Simulation summary

At the DFT (PBEsol) level, neutral V_{O} (site 2 of 2) in YIn2AlO6 (yttrium indium aluminum oxide) in R3 (supercell of 40 atoms) shows an average outward displacement of the defect's nearest neighbors of 0.021 Å and a largest atomic shift in the host crystal of 0.253 Å.
At the PBE+D3(BJ) level, neutral V_{Ga} (site 2 of 8) in Ga8Te3Se3S2 in P3m1 (supercell of 48 atoms) shows an average outward displacement of the defect's nearest neighbors of -0.537 Å and a largest atomic shift in the host crystal of 0.904 Å.
According to DFT (PBE), neutral Y_{Sc} (site 1 of 2) in YSc2In3N6 (yttrium scandium indium nitride) in Cm (supercell of 24 atoms) has an average outward displacement of the defect's nearest neighbors of 0.067 Å and a largest atomic shift in the host crystal of 0.072 Å.
According to DFT (PBEsol), neutral V_{Cl} in Sc2BiO4Cl in P4/mmm (supercell of 32 atoms) has an average outward displacement of the defect's nearest neighbors of 0.001 Å and a largest atomic shift in the host crystal of 0.019 Å.
According to PBE+D3(BJ), neutral v_{Se} in MoVS2Se2 in P-6m2 (supercell of 24 atoms) has an average outward displacement of the defect's nearest neighbors of -0.047 Å and a largest atomic shift in the host crystal of 0.058 Å.
At the DFT (PBEsol) level, neutral V_{C} (site 4 of 5) in Ti2Si3C5 in R3m (supercell of 40 atoms) shows an average outward displacement of the defect's nearest neighbors of -0.037 Å and a largest atomic shift in the host crystal of 0.076 Å.
According to rev-vdW-DF2, neutral V_{W} (next to 3 Se and 3 Te) in W2Mo2SeTe7 in P3m1 (supercell of 36 atoms) has an average outward displacement of the defect's nearest neighbors of 0.004 Å and a largest atomic shift in the host crystal of 0.199 Å.
At the DFT (PBEsol) level, neutral V_{O} (site 4 of 4) in monoclinic LaTaO4 in P21/c (supercell of 24 atoms) shows an average outward displacement of the defect's nearest neighbors of 0.026 Å and a largest atomic shift in the host crystal of 0.119 Å.
At the PBE+D3(BJ) level, neutral V_{In} (site 1 of 3) in In3GaTeSe3 in P3m1 (supercell of 32 atoms) shows an average outward displacement of the defect's nearest neighbors of -0.738 Å and a largest atomic shift in the host crystal of 1.330 Å.
According to DFT (PBE), neutral Al_{Ir} in IrNiCuAl3 intermetallic in P4mm (supercell of 24 atoms) (remark: doubtful: the result may have an error that comes from the set-up or the analysis) has an average outward displacement of the defect's nearest neighbors of 0.022 Å.
According to DFT (PBE), neutral V_{O} (next to 6 Mg) in LiMg6GaO8 (lithium magnesium gallium oxide) in P4/mmm (supercell of 32 atoms) has an average outward displacement of the defect's nearest neighbors of 0.011 Å and a largest atomic shift in the host crystal of 0.018 Å.
According to DFT (PBEsol), neutral V_{Ta} in NaLiTaNbO6 in R3 (supercell of 40 atoms) has an average outward displacement of the defect's nearest neighbors of 0.374 Å and a largest atomic shift in the host crystal of 0.486 Å.
At the DFT-LDA level, a neutral O vacancy (site 1 of 3) in Ta2O5 in Pbam (28-atom cell) shows an average outward displacement of the defect's nearest neighbors of -0.002 Å and a largest atomic shift in the host crystal of 0.270 Å.
According to DFT (PBE), neutral V_{Al} in Zr2AlN MAX phase (supercell of 32 atoms) has an average outward displacement of the defect's nearest neighbors of -0.015 Å and a largest atomic shift in the host crystal of 0.074 Å.
At the DFT (PBEsol) level, a neutral Zr vacancy in ZrCu5 in F-43m (24-atom cell) shows an average outward displacement of the defect's nearest neighbors of -0.005 Å and a largest atomic shift in the host crystal of 0.041 Å.
According to PBE+D3(BJ), neutral V_{Se} (next to 2 Mo and 1 Ta) in TaWMo2Se8 (tantalum tungsten molybdenum selenide) in Pmm2 (supercell of 24 atoms) has an average outward displacement of the defect's nearest neighbors of -0.103 Å and a largest atomic shift in the host crystal of 0.150 Å.
According to DFT (PBEsol), neutral Ge_{Si} in HfGeSi4N8 in I-4 (supercell of 28 atoms) has an average outward displacement of the defect's nearest neighbors of 0.099 Å and a largest atomic shift in the host crystal of 0.218 Å.
According to DFT (PBEsol), neutral V_{Si} (next to 1 Si and 3 Sn) in Sn3Si5 (tin silicide) in P-43m (supercell of 32 atoms) has an average outward displacement of the defect's nearest neighbors of -0.258 Å and a largest atomic shift in the host crystal of 0.347 Å.
At the r2SCAN meta-GGA level, a neutral Sb vacancy in LiSb in P4/mmm (32-atom cell) shows an average outward displacement of the defect's nearest neighbors of -0.027 Å and a largest atomic shift in the host crystal of 0.114 Å.
At the DFT (PBEsol) level, neutral V_{Sb} in Al3As2Sb in Imm2 (supercell of 30 atoms) shows an average outward displacement of the defect's nearest neighbors of -0.285 Å and a largest atomic shift in the host crystal of 0.669 Å.
According to r2SCAN meta-GGA, a neutral Ti vacancy (site 2 of 2) in ZrTi4N5 in C2/m (30-atom cell) has an average outward displacement of the defect's nearest neighbors of 0.100 Å and a largest atomic shift in the host crystal of 0.136 Å.
According to DFT (PBE), neutral V_{Co} (site 2 of 3) in Fe6Co5Ni intermetallic in Pmmm (supercell of 24 atoms) has an average outward displacement of the defect's nearest neighbors of -0.103 Å and a largest atomic shift in the host crystal of 0.103 Å.
At the DFT (PBE) level, neutral Hg_{Se} in HgCdSeTe in R3m (supercell of 28 atoms) shows an average outward displacement of the defect's nearest neighbors of 0.297 Å and a largest atomic shift in the host crystal of 0.643 Å.
According to DFT (PBE), neutral V_{Nb} in ZrNbCN in P4/mmm (supercell of 32 atoms) has an average outward displacement of the defect's nearest neighbors of 0.081 Å and a largest atomic shift in the host crystal of 0.138 Å.